DFT results

PET-MAD-S 1.6 (machine-learned potential) run on Cu6 Ge1 Si1 (space group No. 11), (2+2) SL finished: formation energy = -0.03 eV per atom
GGA-PBEsol run on Fe1 Ru1 V2 (space group No. 51), (4+4) SL finished: formation energy = -0.19 eV per atom
MS2 run on Tl2Ag2SeS (space group P4mm), 1 + 1 superlattice finished: formation energy = -0.16 eV per atom
TM run on Rh4Ni (space group I4/mmm) (remark: doubtful: it includes the strain energy of another functional's geometry) finished: formation energy = 0.03 eV per atom